[HSE06+D3(BJ)] As2Se3 [C2/m], under uniaxial strain of +1.5% in the [100] direction: theoretical minimum direct band gap = 1.065 eV, E(ε) − E(0) = 0.774 meV atom⁻¹, uniaxial tensile stress (negative in compression) = 0.676 GPa; vs experiment: unstrained As2Se3 (phase not stated): smallest direct gap = 2.0 eV (single crystal, 300 K, optical absorption)
[optPBE-vdW] TiSn3S3Se5 [P3m1], -0.8% uniaxial strain along [1-100] (remark: doubtful: the cells may differ in a second way, such as a distortion that only some of them made, so their differences needn't come from the stated change): theoretical minimum direct band gap = 0.360 eV